Computed values

orthorhombic CoTa in Pnma; r2SCAN + SOC; MAE per unit volume 1.67 MJ/m³; magnetic anisotropy ΔE 0.30 meV per magnetic atom
orthorhombic CrCuRb2S4 in Fddd; r2SCAN + SOC; MAE per unit volume 0.0056 MJ/m³; magnetic anisotropy ΔE 0.0072 meV per magnetic atom